Simulation summary

Q: What does GGA-PBEsol give for YLuV2O8 (I-4m2)?
A: The lowest ω_opt(Γ) (< 0 if imaginary) is 90.07 cm^-1, the ε_∞ (isotropic average) is 4.394, the long-wavelength refractive index n_∞ averaged over polarisation directions is 2.096 and the birefringence (n_e − n_o) is 0.202.